First-principles data

Ni2SiGe(010) [Pmc21, orthorhombic], 11.3 Å thick layer by MACE-MPA-0 (machine-learned potential) => surface energy per unit area 1.86 J/m2
GeSi5C5Sn [Cm], neutral Ge-on-Si antisite (next to 3 C and 1 Ge), 36-atom cell by PBEsol => average outward breathing displacement of the defect's nearest neighbours 0.074 angstrom, max. displacement of host atoms 0.079 angstrom
Sr2Ni2SiGe [Pmm2, orthorhombic], neutral missing Si atom (v_Si), 24 atoms/cell by PBEsol => average outward breathing displacement of the defect's nearest neighbours 0.267 angstrom, max. displacement of host atoms 0.298 angstrom
MnFeNi6 [Fm-3m, cubic] by PBE => average DOS within approximately ±0.4 eV of the Fermi level 0.833 states/eV per atom, spin polarization ratio near the Fermi energy -23.40 %, maximum spin magnetic moment on a single atom 3.129 μB
RbCuTe(100) [P4/nmm, tetragonal], 7.1 Å thick layer by PBE => surface energy per unit area 0.10 J/m2
fcc elemental silver(001), 10.3 Å thick layer by SCC-DFTB (tight binding) => surface energy per unit area 1.20 J/m2; vs observed: Ag (Fm-3m): mean surface energy = 1.13 J/m² (solid-vapor)
Mg2CdZn3Se6 [P3m1, trigonal], neutral missing Mg atom (v_Mg) (site 1 of 2), 36-atom supercell, referenced to the pure elements by PBEsol => E_f 4.83 eV
RbPb2AsBr2 [P-6m2], (11-20) surface, 8.6 Å film by optB88-vdW (remark: doubtful: it includes the strain energy of another functional's geometry) => surface energy per unit area 0.42 J/m2
Sn3Si7C2 [Cm, monoclinic] by r2SCAN => average Sn nearest-neighbor distance 2.414 angstrom
quaternary Heusler VFeCoAl(110), 6.0 Å thick layer by PBEsol => magnetic moment per atom 0.05 μB per atom
B20 cobalt monosilicide [P213, cubic], neutral missing Si atom (v_Si), 32 atoms/cell by r2SCAN (remark: doubtful: the moment doesn't fit the electron count, so bands are partly filled on this k-mesh) => total spin moment per cell 5.189 μB, maximum spin magnetic moment on a single atom 0.858 μB
Ta2NbN3 [P-6, hexagonal] by PBE => lattice parameter a 5.232 angstrom, c 2.923 angstrom
SnSi5 [P3m1, trigonal], Bi substituting for Sn (Bi_Sn), 1-in-4 replacement by MACE-MPA-0 (machine-learned potential) => substitution energy 0.78 eV
TiNiAl4 [Amm2], (010) surface, 3.9 Å film by PBEsol => mean nearest-neighbour distance 2.484 angstrom, height difference between the highest and lowest nuclei in the film 2.973 angstrom, minimum interatomic distance 2.397 angstrom
TiHfCN(110) [P4/mmm, tetragonal], 6.7 Å thick layer by PBE => work function 3.04 eV
β-cobalt metal(001), 6.9 Å thick layer by revPBE => average DOS within approximately ±0.2 eV of the Fermi level 1.165 states/eV per atom, spin polarization ratio near the Fermi energy -76.02 %, maximum spin magnetic moment on a single atom 1.825 μB
tantalum monoboride(001) [Fm-3m, cubic], 9.2 Å thick layer by PBE => work function 4.79 eV; vs observed: TaB (Cmcm): work function = 2.89 eV
Sb2S2Te [Cm] by PBE+D3(BJ) => effective mass of electrons 0.30 m₀
TaW3Se8 [Pmm2, orthorhombic] by PBE+D3(BJ) => average DOS within approximately ±0.4 eV of the Fermi level 0.258 states/eV per atom
α-strontium disilicide(001), 9.7 Å thick layer by PBEsol => work function 3.60 eV
bismuth oxysulphide [I4/mmm, tetragonal] by HSEsol => calculated energy gap 1.50 eV
ThGaSi [I-4m2, tetragonal] by MACE-MPA-0 (machine-learned potential) => Hill shear modulus 59.23 GPa, Young's modulus E in the Hill approximation 150.1 GPa, C11 160.7 GPa, C12 94.07 GPa, C13 69.26 GPa, C33 179.6 GPa
tantalum mononitride(10-10) [P63/mmc, hexagonal], 5.1 Å thick layer by PBE => mean nearest-neighbour distance 2.142 angstrom, height difference between the highest and lowest nuclei in the film 3.821 angstrom, minimum interatomic distance 2.128 angstrom
Hf5ZrAlGaN2 [Cm, monoclinic] by PET-MAD-S 1.6 (machine-learned potential) => atomic volume 16.6 Å³/atom